Computed values

| Compound | Case | Method | Remark | Stable charge across the gap of Si [e] |
|---|---|---|---|---|
| interstitial O near the interfaces of the HfO2/SiO2/Si(110) structure | 0.7 Å into the amorphous SiO2 from interface 3, the second interface of SiO2 with HfO2, bonded to 1 Hf + 1 O at charge 0, bonded to 3 Hf at charge -2 | TASK | one site in one model; shallow levels aren't counted; the defect moves or rebonds away from this site; its depth differs with its charge | -2 |